Within r2SCAN+rVV10, Y6Si2SbTe3 [C2/m, monoclinic] is found to have an E_form of -1.4 eV per atom.

Ac2GeF8 [C2] was studied in r2SCAN, where its E_form equals -3.8 eV per atom.

LaIr2AlB [Cmcm, orthorhombic] was studied in r2SCAN, where its E_form equals -0.8 eV per atom.

Ra2HoCu2CoO7 [Pmmm, orthorhombic] was studied in r2SCAN+U, where its E_form equals -2.1 eV per atom.

Within r2SCAN, Ba2Pd6AlGe [C2/m, monoclinic] is found to have an E_form of -0.7 eV per atom.

Within r2SCAN, Ti6GaSn [Amm2, orthorhombic] is found to have an E_form of -0.3 eV per atom.

Within r2SCAN+rVV10, Cs4RbNaAs2 [P-6m2, hexagonal] is found to have an E_form of -0.5 eV per atom.

Within r2SCAN, LaCoSb [Cmcm, orthorhombic] is found to have an E_form of -0.7 eV per atom.

SrCa3Au2 [Pmc2_1, orthorhombic] was studied in r2SCAN, where its E_form equals -0.6 eV per atom.

Within r2SCAN, Hf2SnP [R3m, rhombohedral] is found to have an E_form of -0.9 eV per atom.

KNa2AlO3 [Pnma, orthorhombic] was studied in r2SCAN, where its E_form equals -2.2 eV per atom.

LaIr2Ge [I4_1/amd, tetragonal] was studied in r2SCAN, where its E_form equals -0.9 eV per atom.

Within r2SCAN, Ti2MnRu [P4/mmm, tetragonal] is found to have an E_form of -0.5 eV per atom.

Within r2SCAN, VCuZn3 [C2/m, monoclinic] is found to have an E_form of 0.0 eV per atom.

Within r2SCAN+rVV10, CeCl6F2 [P-1, triclinic] is found to have an E_form of -1.8 eV per atom.

In2GaCl3 [P-1, triclinic] was studied in r2SCAN+rVV10, where its E_form equals -0.9 eV per atom.

HfTa3Mn4 [P4/mmm] was studied in r2SCAN, where its E_form equals -0.1 eV per atom.

Within r2SCAN, Sc6OsO12 [R-3, rhombohedral] is found to have an E_form of -3.3 eV per atom.

MgNi3Ge2 [P6_3/mmc, hexagonal] was studied in r2SCAN, where its E_form equals -0.3 eV per atom.

Within r2SCAN, Ti5Si2Bi [I4/mcm, tetragonal] is found to have an E_form of -0.6 eV per atom.

Within r2SCAN, CaMgAu2 [P4/mmm] is found to have an E_form of -0.7 eV per atom.

La12YSn3 [P4/mmm, tetragonal] was studied in r2SCAN, where its E_form equals -0.4 eV per atom.

ZrNiIrSn [F-43m, cubic] was studied in r2SCAN, where its E_form equals -0.6 eV per atom.

Within r2SCAN+U, MgCoSn2V3(PO4)6 [P1] is found to have an E_form of -2.4 eV per atom.

Within r2SCAN, Ba3Zn10In [Immm, orthorhombic] is found to have an E_form of -0.2 eV per atom.

Within r2SCAN, AgS2 [Cc, monoclinic] is found to have an E_form of 0.0 eV per atom.

Within r2SCAN, PbHfV2O8 [P-3m1, trigonal] is found to have an E_form of -2.7 eV per atom.

Within r2SCAN, Ca3IrAg2 [Cmmm, orthorhombic] is found to have an E_form of -0.3 eV per atom.

Within r2SCAN+U+rVV10, CsAgMn2I8 [R-3, rhombohedral] is found to have an E_form of -0.7 eV per atom.

Rb2ThPaTe4 [P2/m, monoclinic] was studied in r2SCAN+rVV10, where its E_form equals -1.3 eV per atom.

Sc3AgAu2 [P4/mmm] was studied in r2SCAN, where its E_form equals -0.7 eV per atom.

Mn3GaC [Pm-3m, cubic] was studied in r2SCAN, where its E_form equals -0.2 eV per atom.